Calculated properties

| Compound | System | Theory | Remark | V_built-in (top-electrode minus bottom-electrode electron barrier, zero electric displacement) [V] |
|---|---|---|---|---|
| ferroelectric Pca2_1 Hf0.5Zr0.5O2(001) film sandwiched between Ti-terminated TiN(111) electrodes under short-circuit conditions | 8 cation planes thick, ordered alloy, rock-salt TiN strained to fit the film, abrupt single-domain model, polarization counted from cubic fluorite, with 1/2 N added for each outermost cation at its top interface | PBEsol on r2SCAN+rVV10 geometries | not checked against measurements; a band edge is near the Fermi level in r2SCAN+rVV10, so carriers may spill into the film; electrons in the film probably pin an interface's barrier; such voltages were far off in lab checks, mostly with the wrong sign | 0.17 |
| MFM capacitor at 0 V (ferroelectric: Pca21 Hf0.5Zr0.5O2 (111), both electrodes: Ir (111)) | 6 cation planes thick, ordered alloy, fcc Ir strained to fit the film, abrupt single-domain model, polarization counted from cubic fluorite, with 1/2 O removed and 1/2 F added for each outermost cation at its top interface | LDA on r2SCAN+rVV10 geometries | not checked against measurements; such voltages were far off in lab checks, mostly with the wrong sign | -0.20 |
| a shorted capacitor of polar (Pca21) HfO2 (001) between Ti-ended TiN(111) electrodes | 8 cation planes thick, rock-salt TiN strained to fit the film, abrupt single-domain model, polarization counted from cubic fluorite, with 1/2 O removed for each outermost cation at its top interface | RPBE on r2SCAN+rVV10 geometries | not checked against measurements; electrons in the film probably pin an interface's barrier; such voltages were far off in lab checks, mostly with the wrong sign | -0.34 |
| parallel-plate capacitor of wurtzite-type Al0.67Sc0.33N(0001) with both Pt(111) plates grounded | 8 cation planes thick, ordered alloy with zigzag chains of the rarer cation, fcc Pt strained to fit the film, abrupt single-domain model, with Hf in place of all the outermost cations at its top interface | LDA on r2SCAN+rVV10 geometries | not checked against measurements; such voltages were far off in lab checks, mostly with the wrong sign | -0.02 |
| T-phase (P4mm) PbZr0.5Ti0.5O3 (001) layer between two grounded Ag (001) contacts | 16 cation planes thick, ending in (Zr,Ti)O2 below and PbO above, ordered alloy, fcc Ag strained to fit the film, single domain | PBEsol on r2SCAN+rVV10 geometries | not checked against measurements; sensitive to the k-mesh; an interface reacted; a band edge may be pinned at the Fermi level; such voltages were far off in lab checks, mostly with the wrong sign | 0.30 |
| a shorted capacitor of polar (Pca21) Hf0.5Zr0.5O2 (001) between W(110) electrodes | 8 cation planes thick, ordered alloy, bcc W strained to fit the film, abrupt single-domain model, polarization counted from cubic fluorite, with Mo in place of all the outermost cations and 1 O added for each outermost cation at its top interface | PBEsol on r2SCAN+rVV10 geometries | not checked against measurements; sensitive to spin; such voltages were far off in lab checks, mostly with the wrong sign | 0.35 |
| shorted capacitor of polar (Pca21) Hf0.5Zr0.5O2 (001) on Ti-ended TiN(111) and under RuAl(110) | 8 cation planes thick, ordered alloy, rock-salt TiN and CsCl-type RuAl strained to fit the film, abrupt single-domain model, polarization counted from cubic fluorite | TASK on r2SCAN+rVV10 geometries | not checked against measurements; such voltages were far off in lab checks, mostly with the wrong sign | 1.16 |